Simulation summary

Formula & Case & Theory & Remark & Result \\
\hline
melt-quenched amorphous InGaZnO4 (quench rate 3 K/ps) & O vacancy with one H 2.8 Å away (charge 0; as H on metal; the missing O was bonded to 1 Ga and 3 Zn; the metals nearest to the vacant site are Zn at 1.9 Å, In at 2.2 Å, Zn at 2.6 Å, Zn at 2.7 Å and Zn at 3.1 Å) & LAK on r2SCAN geometries & not checked against measurements; a learned potential made the glass; it may ionize in a larger cell; this form is never the stable one in HSE06 & standard deviation σ of the entire In, Ga and H hyperfine pattern in ESR 164.8 mT; residual In, Ga and H hyperfine-induced ESR width without the dominant nucleus (SD of the full spectrum about its centre) 14.5 mT; participation ratio (PR) of the spin density as a fraction of a roughly 170-atom cell 0.067 \\
Ga2O3 in the amorphous state & O vacancy with one H 3.0 Å away (charge 0; as H on metal; the missing O was bonded to 3 Ga; the metals nearest to the vacant site are Ga at 1.2 Å, Ga at 1.8 Å, Ga at 2.5 Å, Ga at 3.1 Å and Ga at 3.2 Å) & HSE06 on r2SCAN geometries & not checked against measurements; a learned potential made the glass; this form is never the stable one in HSE06 & standard deviation σ of the entire In, Ga and H hyperfine pattern in ESR 94.7 mT; residual In, Ga and H hyperfine-induced ESR width without the dominant nucleus (SD of the full spectrum about its centre) 16.8 mT; participation ratio (PR) of the spin density as a fraction of a roughly 180-atom cell 0.032 \\
amorphous In-Ga-Zn oxide (In:Ga:Zn = 2:1:2) & O vacancy holding one H (charge 0; as H on metal; the missing O was bonded to 2 Ga and 1 Zn; nearest metals Ga at 1.7 Å, Zn at 1.9 Å, Ga at 2.3 Å, Zn at 3.0 Å and In at 3.4 Å) & LAK on r2SCAN geometries & not checked against measurements; a learned potential made the glass; it may ionize in a larger cell; this form is never the stable one in HSE06 & standard deviation σ of the entire In, Ga and H hyperfine pattern in ESR 132.8 mT; residual In, Ga and H hyperfine-induced ESR width without the dominant nucleus (SD of the full spectrum about its centre) 27.1 mT; participation ratio (PR) of the spin density as a fraction of a roughly 160-atom cell 0.030 \\